In the lab, ZnS (zincblende, F-43m) shows an electron affinity of 3.9 eV. HSE06 predicts that the (21-30) facet of 6H-ZnS (ZnS-terminated, with ZnS beneath, from the bulk band edges) has an electron affinity of 3.51 eV.
r2SCAN gives the (110) facet of MoSi2-type Au2Al (Au2Al-terminated, with Au2Al beneath) a surface energy of 0.77 J/m².
r2SCAN predicts that the point defect F_i in alpha-quartz SiO2 (P3_221, #154) (remark: F_i can rearrange into a lower defect) has a transition level above valence band (0/-1) of 1.30 eV.
r2SCAN predicts that the (001) surface of Ca3MnN3 (Cmcm) (ending in Ca3MnN3 over Ca3MnN3, from the bulk band edges) has an electron affinity of 2.70 eV.
r²SCAN with HSE06 band edges gives the point defect Se_P in Au3SnP7 (P2_1/m, #11) (Wyckoff 4f, x = 0.28, y = 0.09, z = 0.2, most favourable chemical potentials for this defect) a formation energy with Fermi level in mid gap of 1.50 eV.
r2SCAN gives the (210) facet of VRhAs (Pnma, #62) (As-terminated, with V beneath) a moment within spheres of topmost atoms (V) of 2.09 μB.
r²SCAN+rVV10 predicts that PTeS3 (P2_1/c, #14) has a layer electron affinity of 3.89 eV, a layer thickness between outermost nuclei of 4.45 Å, a layer spacing in the crystal of 5.32 Å and a shortest contact between layers of 3.38 Å.
r2SCAN gives the (001) facet of Cd3SiO5 (P4/nmm, #129) (terminated by half a plane of Cd, with O beneath) a surface energy of 1.19 J/m².
r²SCAN with HSE06 band edges gives the point defect V_S in ordered CuBSe0.5S1.5 (C2, #5) (crystallographic site 4c, frac. coords. [0.25, 0.77, 0.31]) (remark: further charges may be stable) a transition level above valence band (+2/0) of 0.46 eV, a transition level below conduction band (+2/0) of 2.11 eV, a transition level above valence band (0/-1) of 1.59 eV, a transition level below conduction band (0/-1) of 0.98 eV, a transition level above valence band (-1/-2) of 1.94 eV and a transition level below conduction band (-1/-2) of 0.63 eV.
r2SCAN gives a nearest-neighbor Al_Ga–Si_Ga pair in wurtzite GaN (P6_3mc, #186) a binding energy (positive if they attract) (Al_Ga(0) + Si_Ga(+1) → Al_Ga–Si_Ga(+1)) of -0.03 eV.
r2SCAN predicts that the (11-1) facet of Bi2Te2O7 (C2/m, #12) (BiO2-terminated, with Te beneath) has an outer atoms move out from slab middle (Bi) of 0.01 Å.
HSE06 gives the point defect F_O in K3MnCrO8 (R3m, #160) (3a position with (x, y, z) = (0, 0, 0.87)) (remark: further charges may be stable) a transition level above valence band (+1/0) of 1.32 eV and a transition level below conduction band (+1/0) of 0.73 eV.